DFT results

1. Ni7Pt5 (space group P2): DFT-r2SCAN ΔHf -0.10 eV atom⁻¹
2. Mg7Be15In2Te24 (space group P1): HSEsol ΔHf -0.57 eV atom⁻¹
3. Ag4In4O32S7Te (space group Cm): DFT-HSE06 ΔHf -1.28 eV atom⁻¹
4. NiPt3W2 (space group Pmm2): DFT-r2SCAN ΔHf -0.27 eV atom⁻¹
5. Y2C2Te (space group C2/m): r²SCAN+rVV10 ΔHf -0.95 eV atom⁻¹
6. La12OCl34 (space group Pm): DFT-r2SCAN ΔHf -2.81 eV atom⁻¹
7. VZn (space group Cmme), ISPIN = 1: DFT-r2SCAN ΔHf -0.04 eV atom⁻¹
8. Fe2Mn2O13Sr6 (space group Cmmm): r²SCAN+U ΔHf -2.60 eV atom⁻¹
9. Ge3Sb2Se6 (space group C2/m): r²SCAN+D4 ΔHf -0.22 eV atom⁻¹
10. BeO9Sb2Ta2 (space group C2/c): DFT-r2SCAN ΔHf -2.45 eV atom⁻¹
11. AcSe2 (space group P2_1/c): r²SCAN+rVV10 ΔHf -2.08 eV atom⁻¹
12. CeO48Sn16TcZr6 (space group C2/m): PBE0 ΔHf -2.13 eV atom⁻¹
13. Co4ZnB4 (space group Immm): DFT-r2SCAN ΔHf -0.19 eV atom⁻¹
14. GaGe4Hf3Te (space group I-4m2): r²SCAN+rVV10 ΔHf -0.60 eV atom⁻¹
15. CoIr2 (space group P-6m2): DFT-r2SCAN ΔHf 0.04 eV atom⁻¹
16. Hf3N5RbTi (space group R3m): DFT-PBEsol ΔHf -1.58 eV atom⁻¹
17. In2S (space group P6_3/mmc): DFT-r2SCAN ΔHf -0.35 eV atom⁻¹
18. TlAl7Cr8Sb8O48 (space group Cmm2): r²SCAN+U ΔHf -2.17 eV atom⁻¹
19. Ti3Fe3AlSb3 (space group Imm2): DFT-r2SCAN ΔHf -0.23 eV atom⁻¹
20. C3ScZr2 (space group C2/m): DFT-PBEsol ΔHf -0.71 eV atom⁻¹
21. K2S (space group P-6): r²SCAN+rVV10 ΔHf -1.22 eV atom⁻¹ [experiment: K2S (Fm-3m): formation enthalpy -380.7 kJ/mol (298 K)]
22. CsHf2N3 (space group I4/mmm): DFT-r2SCAN ΔHf -1.44 eV atom⁻¹
23. BiNaO3 (space group Pn-3): DFT-r2SCAN ΔHf -1.21 eV atom⁻¹
24. Al2ZrO5 (space group Cmcm): DFT-r2SCAN ΔHf -3.38 eV atom⁻¹
25. As3Cu2HfSc (space group R3m): DFT-r2SCAN ΔHf -0.81 eV atom⁻¹
26. Zn8In3Ga5O20 (space group P1): DFT-r2SCAN ΔHf -1.84 eV atom⁻¹
27. Mg27S4Se6Te17 (space group F-43m): r²SCAN+rVV10 ΔHf -1.18 eV atom⁻¹
28. In7Pd16Y6 (space group Fm-3m): DFT-r2SCAN ΔHf -0.79 eV atom⁻¹
29. Cu2Cd5GaS8 (space group P-42m): DFT-r2SCAN ΔHf -0.67 eV atom⁻¹
30. AgCuSb2Se4 (space group P2_1/m): r²SCAN+D4 ΔHf -0.23 eV atom⁻¹
31. CrFeGaO4 (space group P4_122): r²SCAN+U ΔHf -2.08 eV atom⁻¹
32. Al2GaO6Sc (space group P2_1/m): DFT-r2SCAN ΔHf -3.11 eV atom⁻¹